Simulation summary

amorphous WO3, OH coverage 4.1 nm⁻² (native WOx model), tricarbonyl(trimethylenemethane)ruthenium adsorbed on a full inhibitor layer of acetic acid (bound by AcOH + OH* → C2H3O2* + H2O; 3.4 per nm²), 1.46 nm² periodic slab, gas held at 10 Pa | transition-state theory on HSE06-D3(BJ)//r2SCAN+rVV10 (remark: not checked against measurements; one patch of a glass that a learned potential made; with estimated vibrations) | log10 of the equilibrium fractional coverage by the intact molecule, ignoring reactions (250 °C) -7.2
Hf0.5Zr0.5O2 (polar orthorhombic Pca2₁) doped with Gd on 6.25% of the cation sublattice and charge-balanced by vacancies on 1.56% of O sites, zero pressure, one Hf15Zr15Gd2O63 SQS | DFT (LDA) | mean static permittivity (at fixed strain) 23.0 | static permittivity along the long axis a (at fixed strain) 20.1 | static permittivity along b (at fixed strain) 24.6 | static permittivity along the polar axis c (at fixed strain) 24.4
TiSi2 (Cmcm), interstitial Ti | DFT-r2SCAN (remark: not checked against measurements; its lowest form is Ti on Si's site plus Si interstitial; a lower path may exist; uses lower magnetic states in which it wasn't relaxed) | migration volume (along c) 3.7 Å³ | Vineyard attempt frequency (along c) 19 THz | magnitude of the saddle's imaginary frequency (along c) 4.4 THz
hydroxyl-covered monoclinic HfO2(-111) with OH densities of 2.3 nm⁻² (terminal) and 2.3 nm⁻² (bridging), C atom (bonded to O and 2 C, and to O of the surface) of intact adsorbed acetylacetone (enol), at a coverage of 0.76/nm² | r2SCAN+rVV10 (remark: at best metastable, as a reacted form is lower; a bond of the surface opens) | bond length C-O 1.48 Å | shortest bond length C-C 1.51 Å | longest bond length C-C 1.52 Å | bond length C-O (to the surface) 1.40 Å | height above the adsorbate-free surface's top heavy atom 1.0 Å
Si(111) with a full monolayer of H, one bound to each top Si atom, surface Si atom (bonded to 3 Si, and to O of the adsorbate; level with the adsorbate-free surface's top heavy atom) beside reacted acetylacetone (enol) (turned into C5H9O2 (with H from the slab, on Si)), at a coverage of 0.87/nm² | r2SCAN+rVV10 (remark: other products may be lower) | shortest bond length Si-Si 2.34 Å | longest bond length Si-Si 2.36 Å | bond length Si-O (to the adsorbate) 1.67 Å
pristine (0001) facet of α-phase Al2O3, C atom (bonded to H and 2 C; one of 5 alike) of intact adsorbed aniline, at a coverage of 0.73/nm² | PBEsol ΔSCF on r2SCAN+rVV10 geometries | core-level C 1s binding energy (from the vacuum level of the adsorbate-free surface, calibrated to one measured line) 290.76 eV
SiO2/Si0.75Ge0.25(110) strained to Si, Si atom (bonded to 3 O at 1.61 to 1.64 Å and 1 Si at 2.38 Å; 1.1 Å from the defect's centre; 4.1 Å into the amorphous SiO2 from the interface) at an O vacancy (charge 0; 4.7 Å into the amorphous SiO2 from the interface) in a stack | r2SCAN ΔSCF on HSE06 geometries (remark: atoms' shifts narrowly missed their lab check; one small model of the interface; the frozen core made Si's shifts 12% too large in test molecules; includes this model's interface dipole) | core-level Si 2p binding-energy shift (relative to the mean line inside the Si0.75Ge0.25 without the defect) 3.14 eV
HfO2 on In-terminated InAs(001), O atom (bonded to 1 Hf at 1.93 Å and 1 In at 2.02 Å with an angle of 128°; at the interface) in a stack | DFT-HSE06 (remark: one small model of the interface) | intrinsic-atomic-orbital (IAO) charge of O (ground state) -0.81 e
amorphous InGaZnO4 of low density (5.53 g/cm³), O atom (of a hydroxyl; neighbours Ga at 2.12 Å (which has 5 O), In at 2.23 Å (6 O), In at 2.27 Å (5 O); H at 0.964 Å; 0.96 Å from the defect) at interstitial H (charge +1; as a hydroxyl; nearest metals In at 2.6 Å, Ga at 2.6 Å, In at 3.0 Å, Ga at 3.0 Å and Zn at 3.5 Å), 1 eV broadening, energy scale calibrated to ZnO's measured peak | r2SCAN with half a core hole (remark: such values missed their lab check; a learned potential made the glass; includes a lasting rearrangement of the glass) | onset of the O K-edge absorption (where the cross-section reaches 0.25 Mb) 533.57 eV | centroid of the O K-edge absorption (over 528 to 548 eV) 540.13 eV | peak energy of the O K-edge absorption (1st of 3 peaks) 536.0 eV | peak energy of the O K-edge absorption (2nd of 3 peaks) 539.1 eV | peak energy of the O K-edge absorption (3rd of 3 peaks) 541.9 eV
adsorbate-free Mo(110), C atom (bonded to 3 H and Pt, and to Mo of the surface) of intact adsorbed Pt(MeCp)Me3, at a coverage of 0.89/nm² | RPBE ΔSCF on r2SCAN+rVV10 geometries (remark: not checked against measurements; partly dissociated, with a bond stretched by over 18%) | core-level C 1s binding-energy shift (relative to C bonded to 3 H and Pt in gaseous Pt(MeCp)Me3, after adding the adsorbate-free surface's work function) -1.05 eV
reaction HCOOH* + Cl* → HCOO* + HCl* on the Rh(111) surface | optB88-vdW//rev-vdW-DF2 (remark: the same calculation in rev-vdW-DF2 missed its lab check) | activation barrier from the separately adsorbed reactants 0.84 eV
gas-phase ion-pair formation e⁻ + SiH3(nBu) → SiH2(nBu)⁺ + H⁻ + e⁻ | PBE0-D3(BJ)//ωB97X-D3(BJ) (remark: not checked against measurements) | thermochemical threshold energy at 0 K 9.80 eV
HCl-mediated In–P bond scission in the InP model cluster In(OH)2(H2O)-PH2 in water, 3 extra explicit H2O, [preassociated etchant] = 1 M, via initial coordination of the entering group to the metal | ωB97M-V/SMD//B3LYP-D4 (remark: this method missed its lab check; the metal has fewer neighbors than in many solids, so may react far more easily than its film; the metal may hold too few waters; ωB97M-V's barriers on metals are below measured ones) | Gibbs energy barrier at 25 °C (largest rise from the reactants or any minimum reached first) 94.0 kJ/mol | log10 of the Eyring rate per bond in s⁻¹ (25 °C, 1 mol/L of preassociated etchant) -3.7
regular Al-O bond near the interface of Al2O3 on Al0.25Ga0.75N(0001), 1.6 Å into the amorphous Al2O3 from interface 1, the Ga face, (0001), of Al0.25Ga0.75N against Al2O3, total charge 0, reaction: Al-O + H2 → Al-H + H-O | DFT-HSE06 (remark: one path at one site in one model; not checked against measurements) | energy of the initial state relative to the neutral site alone and H2 in the gas 1.79 eV | energy of the transition state relative to the neutral site alone and H2 in the gas 2.13 eV | energy of the final state relative to the neutral site alone and H2 in the gas 2.08 eV
wurtzite GaN (P63mc), Ni on Ga's site, charge -1, spin 1, about C1 symmetry, nucleus: Ga with 4 N at 1.91 to 1.96 Å, 3.13 Å from the atom with the most spin | DD-PBE0 on HSE06 geometries | quadrupole coupling eQVzz/h of ⁶⁹Ga -9.94 MHz | net spin on the atom (in its Voronoi cell) 0.003 electrons
zinc-blende indium arsenide, F atom occupying an As lattice site, growth conditions chosen to minimise the dopant's formation energy, chemical potentials of -3.79 eV (F) and -0.72 eV (As) referenced to the elements | r2SCAN+rVV10 with HSE06 band edges (remark: not checked against measurements) | formation energy with Fermi level at valence band top (charge 0) 1.53 eV